| formula | system | method | remark | E_B(Al 2p, with defect) − E_B(Al 2p, same atom without defect) [eV] | initial-state part of the defect-induced Al 2p BE shift (same atom, with vs. without the defect) [eV] | contribution of final-state screening to the aluminum 2p XPS shift compared with the same atom without the defect [eV] |
|---|---|---|---|---|---|---|
| amorphous Al2O3/amorphous InGa3Zn2O8 heterostructure | Al atom (bonded to 5 O at 1.81 to 2.11 Å; 2.0 Å from the defect's centre; 2.5 Å into the amorphous Al2O3 from the interface) at an O vacancy (charge 0; 1.9 Å into the amorphous Al2O3 from the interface) in a stack | PBEsol ΔSCF on HSE06 geometries | atoms' shifts narrowly missed their lab check; one small model of the interface; the frozen core made Al's shifts 12% off in test molecules | 0.55 | 0.84 | -0.29 |